monoclinic Fe2InSb [P21] | PET-OMat-S (machine-learned potential) (remark: without LO-TO splitting) | highest-frequency Γ mode without LO–TO splitting 222 1/cm
tetragonal TaGa2Al [I-4m2] | PET-OMat-S (machine-learned potential) (remark: without LO-TO splitting) | highest-frequency Γ mode without LO–TO splitting 283 1/cm
rhombohedral InGaS3 [R3c] | GGA-PBEsol (remark: without LO-TO splitting) | highest-frequency Γ mode without LO–TO splitting 356 1/cm
tetragonal Sc4InN5 [I4/mmm] | PET-OMAD-S (machine-learned potential) (remark: without LO-TO splitting) | highest-frequency Γ mode without LO–TO splitting 630 1/cm